Hf2S (space group P63/mmc), neutral O interstitial defect (O_i), 24-atom host supercell, Hf-rich regime
functional: DFT-PBE
E_f: -4.87 eV